First-principles data

Compound	Space group	Case	Theory	Result
orthorhombic Ga2STe2(100) slab	Imm2	6.2-Å-thick slab	hybrid DFT (HSE06)	CBM depth below vacuum 3.8 eV
Sc8As3Se4	C2/m	Al substituting for As (site 2 of 2), 1 in 6	r2SCAN+SOC	DOS near EF (about ±0.4 eV) 0.466 states/eV per atom